Simulation summary

Zr5NbC5 [C2/m], +1.5% uniaxial strain along [001], other dimensions held
functional: r2SCAN
density of states within about 0.4 eV of the Fermi level: 0.317 states/eV per atom
energy relative to the unstrained cell: 3.792 meV/atom
uniaxial stress, positive in tension: 5.793 GPa